Computed values

Task: estimate the r2SCAN meta-GGA result for the C-N interstitial pair in cubic Ir [Fm-3m, No. 225] (supercell size: 108 sites) (remark: not checked against measurements; may not be converged with the cell's size; only an order of magnitude, with no vibrational entropy).
Answer: log10 of the equilibrium pairing constant (the pairs' concentration over the product of the lone atoms', all per host atom, in dilute solution at 100 °C) 1.8 and log10 of the equilibrium pairing constant (the pairs' concentration over the product of the lone atoms', all per host atom, in dilute solution at 400 °C) 1.5

Q: What does r2SCAN meta-GGA give for the B_i–Cl_Cu defect pair in cubic Cu [Fm-3m, No. 225] (supercell size: 108 sites) (remark: not checked against measurements; the lone B has another site of nearly the same energy; only an order of magnitude, with no vibrational entropy)?
A: The log10 of the equilibrium pairing constant (the pairs' concentration over the product of the lone atoms', all per host atom, in dilute solution at 100 °C) is 2.9 and the log10 of the equilibrium pairing constant (the pairs' concentration over the product of the lone atoms', all per host atom, in dilute solution at 400 °C) is 2.1.

Q: What does RPBE on rescaled r2SCAN geometries give for the Mo_Al-N_i pair in cubic Al [Fm-3m, No. 225] (supercell size: 108 sites) (remark: not checked against measurements; takes r2SCAN's k-mesh correction, which is too large for this functional; the interaction reaches far, so further shells and periodic images may matter; may not be converged with the k-mesh; only an order of magnitude, with no vibrational entropy)?
A: The log10 of the equilibrium pairing constant (the pairs' concentration over the product of the lone atoms', all per host atom, in dilute solution at 100 °C) is 3.1 and the log10 of the equilibrium pairing constant (the pairs' concentration over the product of the lone atoms', all per host atom, in dilute solution at 400 °C) is 2.2.

Task: estimate the RPBE on rescaled r2SCAN geometries result for the interstitial C-C pair in hexagonal Ru [P63/mmc, No. 194] (supercell size: 96 sites) (remark: not checked against measurements; may not be converged with the cell's size; may not be converged with the k-mesh; only an order of magnitude, with no vibrational entropy).
Answer: log10 of the equilibrium pairing constant (the pairs' concentration over the product of the lone atoms', all per host atom, in dilute solution at 100 °C) 0.6 and log10 of the equilibrium pairing constant (the pairs' concentration over the product of the lone atoms', all per host atom, in dilute solution at 400 °C) 0.3

Q: What does PBEsol on rescaled r2SCAN geometries give for the H-O interstitial pair in tetragonal CuAl2 [I4/mcm, No. 140] (θ-phase supercell with 96 lattice sites) (remark: not checked against measurements; only an order of magnitude, with no vibrational entropy)?
A: The log10 of the equilibrium pairing constant (the pairs' concentration over the product of the lone atoms', all per host atom, in dilute solution at 100 °C) is 2.1 and the log10 of the equilibrium pairing constant (the pairs' concentration over the product of the lone atoms', all per host atom, in dilute solution at 400 °C) is 1.7.

Task: estimate the PBEsol on rescaled r2SCAN geometries result for the F-O pair (F off-centre on a vacant Mo site and interstitial O) in Mo [Im-3m] (108-site supercell) (remark: not checked against measurements; may include binding to the vacancy beside F; the interaction reaches far, so further shells and periodic images may matter; only an order of magnitude, with no vibrational entropy).
Answer: log10 of the equilibrium pairing constant (the pairs' concentration over the product of the lone atoms', all per host atom, in dilute solution at 100 °C) 35.4 and log10 of the equilibrium pairing constant (the pairs' concentration over the product of the lone atoms', all per host atom, in dilute solution at 400 °C) 19.4

Task: estimate the r2SCAN meta-GGA result for the interstitial O-O pair in cubic Rh [Fm-3m, No. 225] (supercell size: 108 sites) (remark: not checked against measurements; the interaction reaches far, so further shells and periodic images may matter; only an order of magnitude, with no vibrational entropy).
Answer: log10 of the equilibrium pairing constant (the pairs' concentration over the product of the lone atoms', all per host atom, in dilute solution at 100 °C) 4.1 and log10 of the equilibrium pairing constant (the pairs' concentration over the product of the lone atoms', all per host atom, in dilute solution at 400 °C) 2.3